According to PBEsol + Boltzmann transport with a constant mean free path, silver subfluoride (Ag2F) (after r2SCAN structural relaxation) (remark: the same calculation in r2SCAN missed its lab check; so anisotropic that a polycrystal's value can lie far from the mean) has an ordinary weak-field Hall coefficient at 295 K (negative if electron-like) (field along a) of -1.72 ×10⁻¹⁰ m³/C, an ordinary weak-field Hall coefficient at 295 K (negative if electron-like) (field along c) of -2.70 ×10⁻¹⁰ m³/C and an ordinary weak-field Hall coefficient at 295 K (negative if electron-like) (averaged over directions) of -2.04 ×10⁻¹⁰ m³/C.
At the harmonic transition-state theory on rev-vdW-DF2 level, the elementary step AlCl3* + * → AlCl2* + Cl* on W(110) (remark: this method missed its lab check on barriers; it probably has a faster way to split) shows a log10 of the forward rate constant in s⁻¹ (200 °C) of 12.6, a log10 of the forward rate constant in s⁻¹ (300 °C) of 12.6, a log10 of the forward rate constant in s⁻¹ (400 °C) of 12.6 and a log10 of the reaction probability per collision from the gas (300 °C) of 0.0.
At the r²SCAN level, Ni on Si's site in 3C-SiC (F-43m) (charge -1, 3 unpaired electrons) shows a displacement of Ni from the lattice site of 0.00 Å.
According to LC-ωPBE-D3(BJ)/SMD//B3LYP-D4, the aqueous cleavage of the Si-O bond of Si(OSiH3)2F-OSiH3 (a cluster model of SiO2) by water (helped by ethylenediamine) (3 further explicit waters, etchant at 1 mol/L, associative path) (remark: this method missed its lab check; in ωB97M-V/SMD it lies below a neighboring minimum, so is no barrier from that side) has a Gibbs energy of the second transition state relative to the separated reactants (H transfer, 25 °C) of 3.2 kJ/mol.
At the r2SCAN on r2SCAN+rVV10 geometries level, a C atom (in C2H6Si; bonded to 3 H and Si; C-Si 1.88 Å) of the adsorbed product of the step O-H* + O-SiMe2(NMe2)* → (O)2SiMe2* + HNMe2 (earlier: SiMe2(NMe2)2 binds at O-H and loses NMe2 as HNMe2) on OH-terminated amorphous InGaZnO4 (6.9 OH nm⁻²) (adsorbed at an areal density of 0.86/nm²) (remark: one small patch, and a learned potential made the glass; the surface is metastable, as it has a lower form; the product may have lower forms) shows a Bader charge of C (ground state) of -0.72 e, a Bader charge of C (with the core hole, counting its charge) of -1.40 e and an adsorbate's gain of Bader electrons with the core hole (which overstates the charge transfer) of 0.13.
At the one-shot HSE06 on r2SCAN+rVV10 orbitals and geometries level, a (11-20) slab in vacuum with 10 cation layers cleaved from bulk wurtzite AlN (space group P6_3mc) (HF coverage of 1 per 27 Å² on each side) (remark: this method missed its lab check; sensitive to the arrangement of H; the k-mesh can miss a band edge) shows an ionisation energy (from the bulk band edge, mean of both faces) of 7.88 eV.
According to r²SCAN, chlorine diffusing interstitially in anatase (TiO2) (path: the lowest for long-range travel within one plane, charge +1) (remark: a rival form or path lies close; not checked against measurements) has a lowest principal value of the saddle's elastic dipole less the ground state's orientation average (positive if it expands the crystal) of -8.2 eV, a middle principal value of the saddle's elastic dipole less the ground state's orientation average (positive if it expands the crystal) of 6.6 eV and a highest principal value of the saddle's elastic dipole less the ground state's orientation average (positive if it expands the crystal) of 15.6 eV.
According to HSE06 + a hydrogenic model with r2SCAN's band mass, interstitial aluminum in 2H-WSe2 (P63/mmc, hexagonal) (remark: a lower state may be missing; this method missed its lab check) has a transition level above valence band (+1/0) of 1.46 eV and a transition level below conduction band (+1/0) of 0.06 eV.
According to RPBE, Cu(100) with 1/4 ML of substitutional Pb in the topmost layer (remark: the added element's arrangement is assumed) has a work function of 3.84 eV.
According to r2SCAN+rVV10//rev-vdW-DF2, the reaction Ru(Me-amd)2(CO)2* → Ru(CH3NC(CH3)NCH2)(Me-amd)(CO)2* + H* on Ru(0001) (Me-amd: N,N'-dimethylacetamidinate) (remark: this method puts whole depositions too far uphill) has a reaction energy (each species adsorbed separately) of -1.71 eV.
According to B2GP-PLYP-D3(BJ)//ωB97X-D3(BJ), the process BH2F(g) + e⁻ → BHF(g) + H⁺(g) + 2e⁻ (remark: not checked against measurements) has a thermochemical threshold energy at 0 K of 17.96 eV.
According to optB88-vdW on rev-vdW-DF2 geometries, an ordered monolayer of the phosphonic acid C8H19O3P (R-PO(OH)2 → RPO3H* + ½ H2, R = octyl) on pristine (110) facet of Mo (coverage 3.58 molecules nm⁻², 1 per surface cell) (remark: not checked against measurements) has a reaction energy per molecule (from the uncoated surface and the gas, negative if favourable) of -3.62 eV.